DFT results

Formula & Symmetry & Case & Theory & Result \\
\hline
tetragonal Pb$_2$HfTiO$_6$ & P4/mmm, #123 & under 10 GPa & PBE & cell length a 4.015 angstrom; lattice parameter c 7.943 angstrom; density ρ 9.555 g cm⁻³; average distance from each atom to its closest neighbor 2.125 angstrom; minimum distance from O to its nearest neighbors 1.899 angstrom; first-shell O bond distance (max.) 2.073 angstrom \\
orthorhombic NaLiMg$_2$F$_6$ & Amm2, #38 & under 5 GPa & r2SCAN & cell length a 7.147 angstrom; cell length b 2.888 angstrom; lattice parameter c 9.335 angstrom; density ρ 3.319 g cm⁻³; average distance from each atom to its closest neighbor 1.977 angstrom; minimum distance from Na to its nearest neighbors 2.199 angstrom \\
monoclinic TaIrO$_4$ & P2$_1$/c, #14 & under 5 GPa & r2SCAN & cell length a 4.967 angstrom; cell length b 4.932 angstrom; lattice parameter c 4.945 angstrom; density ρ 11.98 g cm⁻³; average distance from each atom to its closest neighbor 2.002 angstrom; minimum distance from Ta to its nearest neighbors 1.984 angstrom \\
tetragonal HfNbO4 & P-4m2 & uniaxial [100] strain of -4.5% & WC & density of states N(E) averaged over approximately E$_F$ ± 0.2 eV 0.677 states/eV per atom \\